Calculated properties

According to r²SCAN+rVV10, the reaction O-H* + WF6 → O-WF5* + HF (first ligand exchange) on 4H-SiC(0001) with 1 ML OH (one per top Si atom) (in-plane supercell area 0.98 nm²) (remark: this method missed its lab check on barriers; a lower path may exist; on the hexagonally stacked one of this polytype's two terraces) has an activation barrier from the adsorbed state of 0.80 eV, a saddle-point energy relative to the separated reactants of 0.49 eV, a reverse barrier (from the adsorbed state) of 0.81 eV and an overall reaction barrier, maximum energy rise from any state to a subsequent state, including product desorption of 0.80 eV. At the harmonic transition-state theory on r²SCAN+rVV10//rev-vdW-DF2 level, the reaction Rh(MeCp)(chd)* → Rh(MeCp)* + chd* on Rh(211) precovered with 7.9 O per nm² (1.78 nm² cell, chd: 1,3-cyclohexadiene) (remark: the same calculation in rev-vdW-DF2 missed its lab check on clean surfaces' barriers; the barrier may be too high, as the path starts above the reactants' lowest state; the surface itself rearranges; the layer rearranges into a higher form than its reference, and a lower one may exist; the slab's lower magnetic state isn't used; may be too fast, as any rise to the separated fragments isn't counted) shows a log10 γ (reaction probability per gas-phase collision with the surface, no blocking by the layer, 300 °C) of 0.0. According to rev-vdW-DF2//r²SCAN+rVV10, the etch step (*O)3Si(CH3) + HF(g) + HF(g) → (*O)2SiF(CH3) + *OH + HF(g) (HF breaking the Si-O back bond, with a second HF as the proton's relay) on α-cristobalite SiO2(101) with 4.9 Si-CH3 per nm² (A_cell = 1.63 nm²) (remark: not checked against measurements; a better way to the gas may need less) has a desorption energy of the gas-phase product of 0.17 eV. At the r2SCAN meta-GGA level, an O atom (bonded to 2 In and 1 Ga; 3.06 Å from the defect) at an O vacancy (charge 0; the missing O was bonded to 3 In and 1 Ga; nearest metals In at 1.7 Å, In at 2.0 Å, Ga at 2.4 Å, In at 2.7 Å and In at 3.6 Å) in a-In-Ga-O (cation ratio In:Ga = 3:1) (remark: not checked against measurements; a learned potential made the glass; with the core hole its sign may differ) shows an O 1s BE shift (initial state only) vs. mean O BE of the defect-free film of 0.41 eV and an initial-state O 1s core-level binding energy shift relative to the same atom in the defect-free structure of 0.02 eV. According to RPBE//r²SCAN+rVV10, the etch step *NiBr + *Br → NiBr2(g) (the Ni is an adatom, and takes Br from the terrace) on NiAl(110) with 4.3 bromine atoms per square nanometre on the terrace (0.92 nm² slab cell) (remark: not checked against measurements; the open-shell product is less sure) has an overall activation energy with desorption included, taken as the largest climb from any state to a later one of 1.67 eV. According to G0W0@ωB97X-D3(BJ)//ωB97X-D3(BJ), gaseous HfH3(SH) (name: trihydrido(sulfanyl)hafnium) (remark: not checked against measurements) has a binding energy of occupied level 1, counted from the highest, with levels of like energy grouped of 10.6 eV, a binding energy of occupied level 2, counted from the highest, with levels of like energy grouped of 11.1 eV, a binding energy of occupied level 3, counted from the highest, with levels of like energy grouped of 11.3 eV, a binding energy of occupied level 4, counted from the highest, with levels of like energy grouped of 12.6 eV, a binding energy of occupied level 5, counted from the highest, with levels of like energy grouped of 14.5 eV and a binding energy of occupied level 6, counted from the highest, with levels of like energy grouped of 22.4 eV. At the r2SCAN meta-GGA level, Al on Hf's site next to Ca on Hf's site in monoclinic HfO2 in P21/c (charge -3) shows a Bader charge on a single O atom at 0.9 Å from the defect centre of -1.44 e, a Bader charge on a single O atom at 2.2 Å from the defect centre of -1.38 e, a Bader charge on a single O atom at 2.3 Å from the defect centre of -1.40 e, a Bader charge on a single O atom at 2.5 Å from the defect centre of -1.35 e, a Bader charge on a single Hf atom at 2.8 Å from the defect centre of 2.62 e and a Bader charge on a single Hf atom at 3.0 Å from the defect centre of 2.64 e. According to PBEsol on r²SCAN geometries, Au_Ti in a-Ti47N33O20 (averaged over sites) (remark: not checked against measurements; a learned potential made the glass) has a substitution energy with bulk Au and bulk Ti as reference states of 4.84 eV. At the r²SCAN-D4/SMD//B3LYP-D4 level, oxidation of the Si-Si bond of SiF3-SiH3 (Si cluster model) by peracetic acid(aq) with HF(aq) (3 extra waters included explicitly, relative to the preassociated etchant at 1 M, multistep oxidation path) (remark: this method missed its lab check; the change with temperature is unreliable) shows a per-bond log10 TST rate (rate in s⁻¹) for 1 M preassociated etchant at T = 80 °C of 8.1. At the DFT (PBEsol) level, perovskite SrZrO3 with 2 K for Sr and 1 O vacancy in 8 formula units (lowest arrangement found, stress-free, space group Pm, pseudocubic axes a ≤ b ≤ c) (remark: the same calculation in r2SCAN+rVV10 missed its lab check; the cell is polar, so this may be a frozen ferroelectric's response) shows a soft-mode frequency (E ∥ a) of 61 cm-1, a soft TO mode frequency for E ∥ b of 82 cm-1, a wavenumber of the soft transverse optical phonon polarised along c of 200 cm-1, a fractional soft-mode contribution to ε_ion along a of 0.14, a relative contribution of the soft mode to the lattice dielectric constant along b of 0.15 and a relative contribution of the soft mode to the lattice dielectric constant along c of 0.11. At the harmonic transition-state theory on RPBE//rev-vdW-DF2 level, *O3 → *O2 + *O on Ru(0001) predosed with chlorine to 5.9 atoms nm⁻² (slab cell with a surface area of 1.02 nm²) (remark: an adsorbed state may be short-lived; it may split as it lands; no saddle, as the path falls straight to the products) shows a log10(k1/s⁻¹), forward step, T = 200 °C of 12.5, a log10(k1/s⁻¹), forward step, T = 300 °C of 12.5 and a log10(k1/s⁻¹), forward step, T = 400 °C of 12.5. According to DFT-LDA, the polar Pca2₁ phase of ZrO2 with 3.12 cat.% Zn and compensating vacancies on 1.56% of O sites ((001) epitaxial film, biaxial strain of 0%, alloy modelled by one Zr31ZnO63 SQS, spatially uniform switching via a tetragonal structure) (remark: not checked against measurements) has a ΔEsw (switching barrier) of 26.9 meV per formula unit, an energy of the switched state relative to the initial state, with the dopant sites unchanged of 6.9 meV per formula unit and a half of the polarisation reversal 2P_s along the c-axis of 51.5 μC/cm2. At the optB86b-vdW on r²SCAN geometries level, vacancy-assisted cadmium migration in Nb2N (niobium nitride) in P-31m (substitutional on the Nb site, paired with V_Nb) (remark: not checked against measurements) shows a vacancy–solute binding energy, positive for attraction of 0.38 eV. At the DFT (PBEsol) level, the band of the bend of OH bonded to Ga and In (the 2nd highest in wavenumber of 4 such; one mode per cell) at the reacting site before the step O-H* + O-AlCl2* → (O)2AlCl* + HCl (earlier: AlCl3 monomer binds at O-H and loses Cl as HCl) on amorphous InGaZnO4 surface model (OH coverage = 6.9 nm⁻²) (1.2 nm² per periodic cell) (remark: such values missed their lab check in r2SCAN+rVV10; one small patch, and a learned potential made the glass; other bonds also changed, which the equation doesn't show) shows a harmonic frequency of 938 cm-1. According to r²SCAN+rVV10, one Ne atom on free-standing monolayer 1H-MoS2 with a vacancy of one Mo and three of its S neighbours (cut from the upper face) (at its physisorption minimum on the upper side) (remark: the defect has reconstructed, with an atom moved to another site) has a signed height above the sheet's mid-plane of 3.12 Å, an in-plane offset d∥ relative to the defect center of 1.82 Å, an AIM atomic charge q(Ne) of -0.02 e, a nearest-neighbour Ne(guest)–Mo(sheet) separation of 3.80 Å, a nearest-neighbour Ne(guest)–S(sheet) separation of 3.52 Å and a maximum displacement of the membrane atoms of 0.01 Å. According to r2SCAN meta-GGA, cobalt hopping between interstitial positions in HfC (hafnium carbide) in Fm-3m (remark: not checked against measurements) has a migration barrier in all three dimensions of 0.99 eV and a solution energy at the highest saddle point, relative to bulk Co of 6.80 eV. At the r²SCAN+rVV10 level, the reaction Sb2(g) → Sb2* (adsorption of a growth species) on clean AlAs(001)-c(4×4)β (1.28 nm² cell) (remark: a bond of the slab itself opens; includes a rearrangement of the surface) shows a change in the cell's outward dipole (with the molecule adsorbed, from the slab before adsorption) of 0.09 e Å. At the DFT (PBEsol) level, the band of the symmetric C-H stretch of CH3 bonded to Si (3 modes per cell) at the reacting site after the step O-H* + SiMe3(NMe2) → O-SiMe3* + HNMe2 on OH-terminated Si(111) (one OH per surface Si atom) (1.2 nm² per periodic cell) (remark: an idealized termination; the product may have lower forms) shows an intensity-weighted mean harmonic frequency of 2938 cm-1. According to RPBE//rev-vdW-DF2, CHCCHCC* → CCCHCC* + H* on O-precovered Al/Co-terminated CoAl(110) (4.4 O/nm²) (slab cell with a surface area of 0.91 nm²) (remark: counts from the reactant's rearranged layer) has a TS energy shift, covered minus clean surface, gas-referenced of 0.19 eV. At the harmonic transition-state theory on optB88-vdW//rev-vdW-DF2 level, the reaction cyclo[C(CH3)(NCH3)N(CH3)Si]* → SiC(CH3)(NCH3)2* on Ni/Si-terminated NiSi(010) (axes b < a < c) (remark: the same calculation in rev-vdW-DF2 missed its lab check on barriers; a bond is so stretched that an adsorbate may be little more than its pieces; the barrier may be far too high, as the path may not begin at the reactant's lowest pose) shows a log10(k1/s⁻¹), forward step, T = 200 °C of 7.5, a log10(k1/s⁻¹), forward step, T = 300 °C of 8.4 and a log10(k1/s⁻¹), forward step, T = 400 °C of 9.0. According to r2SCAN meta-GGA, Si3Ge (P-4m2) with a substitutional Be concentration of 7.5×10²⁰/cm³ (6.25% of Ge lattice sites) (chemically ordered alloy, periodic neutral impurities, r2SCAN lattice of the undoped host, spin-orbit coupling neglected) (remark: not checked against measurements) has a rigid-band EV − EF of the undoped host at the same hole density of 0.430 eV and a rigid-band DOS at EF of the host at the same p-type carrier concentration of 5.9e+21 per eV per cm³. At the HSE06 hybrid DFT level, the H(i)–Y(Zr) center in monoclinic ZrO2 in P21/c (charge -1, spin 1/2, about C1 symmetry, nucleus: O with 4 Zr at 2.15 to 2.29 Å, 2.15 Å from the atom with the most spin) (remark: this charge is never the stable one) shows an oxygen-17 hyperfine interaction tensor eigenvalue closest to zero of 6.19 MHz, a ¹⁷O HFC principal value Aii (second largest in magnitude) of 8.60 MHz, a largest-magnitude principal value of the ¹⁷O hyperfine tensor of -12.1 MHz and a core correction A1c to the ¹⁷O Fermi-contact hyperfine coupling of 3.12 MHz. According to r2SCAN meta-GGA, interstitial H in a non-crystalline In-Al-Zn mixed oxide (In:Al:Zn = 3:1:2 by moles of metal) (q = +1, O–H configuration, O bonds to Al/Zn/In of 1.89/2.03/2.36 Å, second-shortest H–O distance 1.47 Å) (remark: a learned potential made the glass; this method's wavenumbers just missed their lab check) has a ν_O-H (harmonic) of 2446 cm-1, an O–H bond length of 1.030 Å and a Bader net charge on hydrogen of 0.62 e. At the HSE06 hybrid DFT level, the Vac(N)–Be(B) center in c-BN (most favourable atomic arrangement for each defect charge) (remark: not checked against measurements) shows a relaxation volume ΔV_rel of the 0 charge state of 0.4 Å³, a strain derivative of the formation energy in charge state 0 under tensile biaxial strain in the (001) plane of -16 meV/%, a strain derivative of the defect formation energy for uniaxial stress along [110] (tensile strain positive), charge state 0, minimum over defect orientations of -22 meV/% and a dE_f/dε for uniaxial stress ∥ [110] (ε > 0 in tension, q = 0, max. over orientations) of 6 meV/%. At the LAK on r²SCAN geometries level, an O atom (bonded to 4 In; 3.31 Å from the defect) at an O vacancy (charge +2; the missing O was bonded to 3 In and 1 Ga; nearest metals Ga at 2.0 Å, In at 2.3 Å, In at 2.4 Å, In at 2.9 Å and In at 3.5 Å) in amorphous In-Ga-Zn oxide (In:Ga:Zn = 10:1:1) (remark: such values missed their lab check; a learned potential made the glass; includes a lasting rearrangement of the glass) shows a ¹⁷O quadrupolar coupling constant C_Q of -2.49 MHz. According to RPBE//rev-vdW-DF2, the surface reaction Mo(C6H6)2_ads → Mo(C6H6)_ads + C6H6_ads on Mo(110) with an O precoverage of 11.4 × 10¹⁴ atoms/cm² (slab cell with a surface area of 1.75 nm²) (remark: the layer rearranges into a higher form than its reference, and a lower one may exist; the layer has a lower arrangement that the search missed; the path may rise further; only an estimate, as no saddle converged; the top lies below the separated reactants or products) has an Ea,rev (from separately adsorbed products) of -0.36 eV. According to r²SCAN+rVV10, a Mo vacancy near the interface of amorphous HfO2 on monolayer MoS2 (3.1 Å into the monolayer MoS2 from interface 2, at a site bonded to 6 S) (remark: one site in one model; not converged with the cell's size; a broken-symmetry spin state; the same calculation in HSE06 missed its lab check) has an effective electron correlation energy, U_eff, of the defect in charge state +3 of 0.22 eV. At the rev-vdW-DF2 level, the Ti5Si3(0001) slab with one Zn atom substituted at the Ti site 1.1 Å below its Si/Ti-terminated surface (Zn moves off-site on relaxation) shows a height of Zn relative to the top atomic plane of the clean surface of -0.04 Å, a displacement Δr of Zn from its nominal lattice site of 1.09 Å, a minimum Zn–Si interatomic distance of 2.37 Å, a minimum Zn–Ti interatomic distance of 2.86 Å, a net charge on zinc (Bader partitioning) of -0.10 e and a maximal displacement magnitude among host atoms of 0.13 Å. According to harmonic transition-state theory on RPBE//rev-vdW-DF2, the reaction CH2OH* → CHOH* + H* on Al-terminated D023-ZrAl3(110) has a log10(k1/s⁻¹), forward step, T = 200 °C of -3.3, a log10(k1/s⁻¹), forward step, T = 300 °C of -0.5, a log10(k1/s⁻¹), forward step, T = 400 °C of 1.4 and a log10 of the reverse rate constant in s⁻¹ at 300 °C, per site at unit coverages of 4.4. According to LAK on r²SCAN geometries, an O atom (bonded to 3 Ga at 1.86 to 1.93 Å) in amorphous In-Ga-Zn oxide (In:Ga:Zn = 2:3:1) (defect-free, quenched sample 7) (remark: such values missed their lab check; a learned potential made the glass) has a ¹⁷O quadrupolar coupling constant C_Q of 4.62 MHz. According to HSE06 hybrid DFT, the In(Sn)–In(Sn) center in tetragonal rutile SnO2 (charge -1, spin 1/2, about Cs symmetry, nucleus: Sn with 6 O at 2.03 to 2.09 Å, 3.71 Å from the atom with the most spin) (remark: the isotropic part lacks core polarization) has a ¹¹⁹Sn isotropic hyperfine parameter of 10.9 MHz and a ¹¹⁹Sn dipolar hyperfine coupling T (A∥ = a_iso + 2T) of -0.44 MHz. According to r²SCAN+rVV10, ZrO2:S in the polar Pca21 orthorhombic phase, 3.12% anion-site substitution (no applied stress, Zr32O62S2 supercell, polarization reversed uniformly by way of the tetragonal phase) (remark: this method missed its lab check; the tetragonal structure is distorted; real films switch at far lower fields) has an intrinsic switching field from the maximum slope of the energy path, forward of 16.6 MV/cm and an intrinsic coercive field from the maximum slope of the switching path, backward of 14.8 MV/cm.